Compound; Case; Theory; Remark; Result
V on W's site in amorphous W50Si20N30; mean over sites; PBEsol on r²SCAN geometries; "not checked against measurements; a learned potential made the glass; other atoms move most in some hops; sites were chosen for an easy hop of the host's atom"; barrier to jump into a neighbouring W vacancy 1.38 eV
In on W's site in amorphous WSi2; mean over sites; RPBE on r²SCAN geometries; "not checked against measurements; a learned potential made the glass; sites were chosen for an easy hop of the host's atom"; barrier to jump into a neighbouring W vacancy 0.84 eV
substitutional Sb on the W site in amorphous W36Si14N50; mean of the per-site values; RPBE on r²SCAN geometries; "not checked against measurements; a learned potential made the glass; the glass settled further at some sites; other atoms move most in some hops; sites were chosen for an easy hop of the host's atom"; barrier to jump into a neighbouring W vacancy 1.14 eV
Ga on W's site in amorphous W4N; mean over sites; RPBE on r²SCAN geometries; "not checked against measurements; a learned potential made the glass; some hops end in hardly any well; sites were chosen for an easy hop of the host's atom"; "barrier to jump into a neighbouring W vacancy 0.33 eV; activation energy of the vacancy hop relative to that of W itself (difference in barriers minus vacancy binding) -0.74 eV"
substitutional Li on the W site in amorphous W39Si23N38; mean of the per-site values; r2SCAN; "not checked against measurements; a learned potential made the glass; sites were chosen for an easy hop of the host's atom"; barrier to jump into a neighbouring W vacancy 0.27 eV